DFT results

1. Al1 Ga2 In1 O6 (R3, rhombohedral), biaxially strained by +1.2% in the (0001) plane: GGA-PBEsol energy relative to the unstrained cell 3.687 meV/atom, mean in-plane stress, positive in tension 5.073 GPa
2. Al1 Ga2 Sb3 (I-4m2, tetragonal), (001) in-plane biaxial strain of -3%, no out-of-plane cell relaxation: GGA-PBEsol energy relative to the unstrained cell 21.32 meV/atom, mean in-plane stress, positive in tension -4.136 GPa
3. Co1 Mn1 Ni2 (Pmmm, orthorhombic), uniaxially strained by -0.75% along [010]: PET-OMat-S (machine-learned potential) energy relative to the unstrained cell 0.251 meV/atom, uniaxial stress, positive in tension -0.891 GPa
4. In1 Te1, 2D slab, isotropic in-plane strain of +1%: GGA-PBE energy relative to the unstrained cell 1.085 meV/atom, mean in-plane stress, positive in tension 0.496 N/m
5. bismuthinite (Bi2S3) (Pnma), -1.2% biaxial strain in the (001) plane: PET-OMat-S+D3(BJ) (machine-learned potential) energy relative to the unstrained cell 1.998 meV/atom, mean in-plane stress, positive in tension -1.109 GPa
6. Mg3 O4 Zn1 (R-3m, rhombohedral), ε = +1% along [0001], all other strain components zero: rigid-ion Morse (force field) energy relative to the unstrained cell 0.956 meV/atom, uniaxial stress, positive in tension 3.196 GPa
7. InGaSeTe (R3m), +2.4% biaxial strain in the (0001) plane, other dimensions held: PET-OMat-S+D3(BJ) (machine-learned potential) energy relative to the unstrained cell 9.147 meV/atom, mean in-plane stress, positive in tension 1.940 GPa
8. Fe3 Mo5 Zr4 (C2/m, monoclinic), uniaxially strained by +2% along [010]: PET-OMat-S (machine-learned potential) energy relative to the unstrained cell 2.785 meV/atom, uniaxial stress, positive in tension 2.786 GPa
9. Ge2SiN4 (P21/m), -0.75% biaxial strain in the (001) plane: DFT-LDA energy relative to the unstrained cell 1.620 meV/atom, mean in-plane stress, positive in tension -3.095 GPa
10. Ca1 O3 Zr1 (P3m1, trigonal), biaxially strained by +2% in the (0001) plane: GGA-PBE energy relative to the unstrained cell 8.956 meV/atom, mean in-plane stress, positive in tension 5.455 GPa
11. Ca1 Mg2 Sb2 (P-3m1, trigonal), biaxially strained by -0.75% in the (0001) plane: DFT-LDA energy relative to the unstrained cell 1.007 meV/atom, mean in-plane stress, positive in tension -0.811 GPa
12. Mn1 Nb2 Si6 (C222, orthorhombic), biaxially strained by +3% in the (001) plane: MACE-MPA-0 (machine-learned potential) energy relative to the unstrained cell 21.26 meV/atom, mean in-plane stress, positive in tension 7.714 GPa
13. Bi4Se3Te3 (Pm), +1.5% biaxial strain in the (001) plane, other dimensions held: SevenNet-0+D3(BJ) (machine-learned potential) energy relative to the unstrained cell 4.486 meV/atom, mean in-plane stress, positive in tension 0.836 GPa
14. Ga1 N1, biaxially strained by +4.5% in the (0001) plane: GGA-PBE energy relative to the unstrained cell 52.83 meV/atom, mean in-plane stress, positive in tension 14.79 GPa
15. In2GaAlO6 (P-6m2), +1% biaxial strain in the (0001) plane, other dimensions held: GGA-PBEsol energy relative to the unstrained cell 2.821 meV/atom, mean in-plane stress, positive in tension 4.205 GPa
16. Hf1 O6 Sn1 Zn2 (R3, rhombohedral), biaxially strained by +1.2% in the (11-20) plane: SevenNet-0 (machine-learned potential) energy relative to the unstrained cell 2.653 meV/atom, mean in-plane stress, positive in tension 2.963 GPa